At the PBEsol level, ScInGa₂O₆ [R3] ((0001) biaxial strain, ε = +0.75%) shows an E(ε) − E(0) of 1.339 meV per atom and a direction-averaged in-plane stress σip (positive for tension) of 2.880 GPa. At the SevenNet-0 (machine-learned potential) level, MoSi [P2₁3] ((110) biaxial strain, ε = +2.4%) shows an E(ε) − E(0) of 9.413 meV per atom and a direction-averaged in-plane stress σip (positive for tension) of 4.237 GPa. According to PBEsol, Ba₂ZrSnO₆ [P4/mmm] ((110) biaxial strain, ε = +1.2%) has an E(ε) − E(0) of 3.832 meV per atom and a direction-averaged in-plane stress σip (positive for tension) of 3.776 GPa. At the SevenNet-0+D3(BJ) (machine-learned potential) level, In₃GaTe₂Se₂ [P3m1] (+1% uniaxial deformation along [11̄00], cell otherwise fixed) shows an E(ε) − E(0) of 0.464 meV per atom and a tension-positive uniaxial stress of 0.486 GPa. According to LDA, ordered Ge₀.₂₅Si₀.₇₅ [Pmn2₁] ((001) biaxial strain, ε = +1.5%) has an E(ε) − E(0) of 4.552 meV per atom and a direction-averaged in-plane stress σip (positive for tension) of 2.357 GPa. At the rigid-ion Morse (force field) level, ordered Ge₀.₅Si₀.₅O₂ [Cmmm] (+1.5% uniaxial deformation along [100], cell otherwise fixed) shows an E(ε) − E(0) of 2.744 meV per atom and a tension-positive uniaxial stress of 6.439 GPa. At the PET-OMat-S (machine-learned potential) level, Ti₂SiGeO₈ [Imm2] (under biaxial strain of -3% in the (001) plane, other dimensions fixed) shows an E(ε) − E(0) of 26.87 meV per atom and a direction-averaged in-plane stress σip (positive for tension) of -15.97 GPa. According to PET-OMAD-S (machine-learned potential), SnCd₂Se₃ [I4/mmm] ((100) biaxial strain, ε = +2.4%) has an E(ε) − E(0) of 7.982 meV per atom and a direction-averaged in-plane stress σip (positive for tension) of 2.200 GPa. At the PBEsol level, SnSi6C7 [R3m] (-1.2% uniaxial strain along [0001]) shows an E(ε) − E(0) of 2.523 meV per atom and a tension-positive uniaxial stress of -6.011 GPa. According to Stillinger-Weber (force field), HgZnS2 [P3m1] (-3.6% biaxial strain in the (0001) plane) has an E(ε) − E(0) of 22.14 meV per atom and a direction-averaged in-plane stress σip (positive for tension) of -3.953 GPa. At the LDA level, ZnSiN2 [R3m] (+1.2% biaxial strain in the (0001) plane) shows an E(ε) − E(0) of 3.913 meV per atom and a direction-averaged in-plane stress σip (positive for tension) of 5.006 GPa. According to PBEsol, ordered W₀.₅Mo₀.₅O₃ [Pmm2] ((010) biaxial strain, ε = +1%) has an E(ε) − E(0) of 2.835 meV per atom and a direction-averaged in-plane stress σip (positive for tension) of 3.535 GPa. According to SevenNet-l3i5 (machine-learned potential), Zr₂Al [I4/mcm] (under biaxial strain of +1% in the (001) plane, other dimensions fixed) has an E(ε) − E(0) of 2.780 meV per atom and a direction-averaged in-plane stress σip (positive for tension) of 2.055 GPa. According to MACE-MPA-0+D3(BJ) (machine-learned potential), WMoSe₂Te₂ [P3m1] (-2.4% uniaxial deformation along [11̄00], cell otherwise fixed) has an E(ε) − E(0) of 5.702 meV per atom and a tension-positive uniaxial stress of -3.443 GPa. At the PET-MAD-S 1.6 (machine-learned potential) level, LaYAl2O6 [R32] (+2% biaxial strain in the (0001) plane) shows an E(ε) − E(0) of 11.50 meV per atom and a direction-averaged in-plane stress σip (positive for tension) of 8.515 GPa. According to Tersoff (force field), Si₅C₃ [P4̄3m] ((001) biaxial strain, ε = +1.5%) has an E(ε) − E(0) of 6.712 meV per atom and a direction-averaged in-plane stress σip (positive for tension) of 5.128 GPa. According to SevenNet-l3i5 (machine-learned potential), ordered Hf₀.₇₅Zr₀.₂₅O₂ [Pmm2] (+3% uniaxial deformation along [010], cell otherwise fixed) has an E(ε) − E(0) of 10.57 meV per atom and a tension-positive uniaxial stress of 9.672 GPa. At the PBE level, MgS [P3m1] ((0001) biaxial strain, ε = +1%) shows an E(ε) − E(0) of 1.441 meV per atom and a direction-averaged in-plane stress σip (positive for tension) of 0.990 GPa. According to PBEsol, ordered PbSe₀.₅Te₀.₅ [Pmc2₁] ((100) biaxial strain, ε = -1.5%) (remark: doubtful) has an E(ε) − E(0) of 3.108 meV per atom. At the rev-vdW-DF2 level, SrTiO₃ [R3m] (under biaxial strain of +2.25% in the (112̄0) plane, other dimensions fixed) (remark: doubtful: the cells may differ in a second way, such as a distortion that only some of them made, so their differences needn't come from the stated change) shows an E(ε) − E(0) of 12.72 meV per atom. According to PBEsol, YNbO₄ [P2/c] (under biaxial strain of +2.4% in the (001) plane, other dimensions fixed) has an E(ε) − E(0) of 14.13 meV per atom and a direction-averaged in-plane stress σip (positive for tension) of 7.521 GPa. At the EAM (force field) level, NiAl2 [P-3m1] (-2.4% uniaxial strain along [0001]) shows an E(ε) − E(0) of 5.322 meV per atom and a tension-positive uniaxial stress of -5.370 GPa. At the bond-order (force field) level, ordered CdSe₀.₂₅Te₀.₇₅ [P3m1] ((0001) biaxial strain, ε = -2%) shows an E(ε) − E(0) of 5.964 meV per atom and a direction-averaged in-plane stress σip (positive for tension) of -1.451 GPa. At the SevenNet-l3i5 (machine-learned potential) level, ThNi₂Ge₂ [I4/mmm] ((001) biaxial strain, ε = -0.75%) shows an E(ε) − E(0) of 0.926 meV per atom and a direction-averaged in-plane stress σip (positive for tension) of -1.159 GPa.